compound & symmetry & system & experiment & method & net spin moment [μB/atom] \\
\hline
NiCu3 & R-3m & (11-20) surface, 5.0 Å film & - & PBEsol & 0.1 \\
Co₃Fe & Pm3̄m & - & - & r2SCAN & 2.0 \\
La₆O₁₂TiV & P6̄2m & - & - & PBEsol & 0.1 \\
CoAl (cobalt monoaluminide) & R3̄m & (101̄0) face, 4.6 Å slab & - & PBE & 0.4 \\
SrCo2As2 & I4/mmm & - & - & PBE & 0.2 \\
Cr₃N₆NbTa₂ & P31m & - & - & PBEsol & 0.3 \\
alpha-elemental iron(001) surface & - & 9.8 Å slab & - & PBE & 2.5 \\
CrSeTe & P3m1 & two-dimensional crystal, 2-layer & - & vdW-DF-cx & 0.8 \\
Heusler MnNi2Sb & Fm-3m & - & saturation moment per atom 0.825 μB & LDA & 0.9 \\
Ga₂MnTi(110) surface & Pmmm & 6.6 Å slab & - & PBEsol & 0.6 \\
Bh CoPt(112̄0) surface & P6̄m2 & 5.4 Å slab & - & PBEsol & 1.2 \\
YMn₆Sn₆ (Y166) & P6/mmm & - & - & PBE & 1.0 \\
Fe4Ni & - & (100) film, about 12 Å thick ({211} on the underlying cubic axes), with Ru for the outermost Fe & - & r2SCAN & 2.0 \\
orthorhombic manganese monophosphide(100) surface & Pnma & 10.4 Å slab & - & PBE & 0.9 \\
rutile vanadium(IV) oxide(100) surface & P4₂/mnm & 9.2 Å slab & - & PBE & 0.3 \\
LiFeAs (lithium iron arsenide) & - & film, in (100) orientation,, thickness ≈ 8 Å, Cd substituted for the outermost Li & - & PBEsol & 0.6 \\
Cr₃NiSb₄ & P3̄m1 & - & - & LDA & 1.0 \\
Te₈VZr & P422 & - & - & PBEsol & 0.1 \\
L10 NiFe & P4/mmm & (110) surface, 3.5 Å film & - & PBEsol & 1.8 \\
AuNi(001) surface & C2/m & 17.1 Å slab & - & PBEsol & 0.2 \\
Al₂Cu₂Pt & - & film, in (001) orientation,, ~13 Å slab cut parallel to {110} of the tetragonal parent structure, with Co occupying the outermost Cu sites & - & r2SCAN & 0.2 \\
Be₃Mn & Pm3̄m & - & - & LDA & 0.2 \\
spinel cadmium selenochromite & - & - & saturation moment per atom 0.86 μB (spinel, 4.2 K) & B3LYP & 0.9 \\
Te₄TiV & P2/m & two-dimensional crystal, 2-layer & - & LDA & 0.2 \\